| Compound | Space group | Case | Functional | Result |
|---|---|---|---|---|
| orthorhombic Ag₂HgSiS₄ | #31 | (120) facet, Ag-terminated, with S, Hg (out of HgS), S (out of HgS) and S beneath | r2SCAN | calculated electronic band gap of the surface 0.94 eV |
| Co2NbGa | Fm-3m | (111) surface, ending in half a plane of Ga over Co | r2SCAN | surface energy γ 2.74 J m-2 |
| Ir2Al9 | P21/c | - | r2SCAN | N(E_F) including spin-orbit coupling 0.21 per eV per atom; binding energy per atom relative to free atoms (SOC included) 4.64 eV per atom |
| rhombohedral CsEuS₂ | #166 | (101̄4) facet, S-terminated, with CsEu beneath | r2SCAN+rVV10 | surface energy γ 0.44 J m-2 |